Calculated properties

Within r2SCAN+rVV10, the CuYBaSe3(011) surface (Cmcm, No. 63) (terminated by Cu over Se) is found to have a specific surface energy of 0.7 J m⁻². the V2CsOS2(101) surface (P4/mmm, No. 123) (terminated by a half-occupied layer of VO over S) was studied in DFT (r2SCAN), where its specific surface energy equals 0.8 J m⁻². the NiAs-type AlAs(10-11) surface (terminated by a half-occupied layer of Al over As) was studied in DFT (r2SCAN), where its specific surface energy equals 0.5 J m⁻². the delafossite AlCuO2(01-12) surface (R-3m, No. 166) (terminated by O over CuAl) was studied in DFT (r2SCAN), where its specific surface energy equals 1.1 J m⁻². Within DFT (r2SCAN), the IrCoHfSc(110) surface (F-43m, No. 216) (terminated by IrCoHfSc over IrCoHfSc) is found to have a specific surface energy of 2.0 J m⁻². the BiCsGeS4(001) surface (P21/c, No. 14) (terminated by Cs over S) was studied in r2SCAN+rVV10, where its specific surface energy equals 0.2 J m⁻². the Cu3O2(0001) surface (R-3m, No. 166) (terminated by O over 3 Cu) was studied in DFT (r2SCAN), where its specific surface energy equals 0.3 J m⁻². Within DFT (r2SCAN), the (101) surface of SrAuIn (Pnma) (ending in SrAu over Sr) is found to have a specific surface energy of 0.6 J m⁻².